Simulation summary

| Compound | Functional | Shortest distance to an Co atom at the most stable adsorption site [Å] | Perpendicular height over the clean surface's highest atom, in the most favorable site [Å] | Bader charge at the most stable site [e] | Magnitude of the adatom's Hirshfeld magnetic moment (spin only) at the lowest-energy site [Bohr magnetons] | hcp−fcc hollow-site energy difference [eV] |
|---|---|---|---|---|---|---|
| single tin atom on the (0001) face of cobalt | RPBE | 2.63 | 2.20 | 0.33 | 0.24 | 0.017 |